First-principles data

Crystal  Symmetry  Functional  Result
Al3FeHf2  R-3m  r2SCAN  largest local moment 2.47 Bohr magnetons; saturation magnetization 0.22 T; magnitude of the spin polarisation P at the Fermi energy 7 %; FM stabilisation energy against the most favourable competing order 23 meV per magnetic atom
Mn6Si2B(20-21)  P-62m  r2SCAN  work function 4.13 eV
Ta3YN6(10-2)  P21/m  r2SCAN  surface energy σ 1.18 J/m2
Mg6SiO8  Fm-3m  r2SCAN  theoretical density 3.50 g/cm^3; energy above the convex hull of competing phases 45 meV atom⁻¹; E_coh per atom 5.49 eV/atom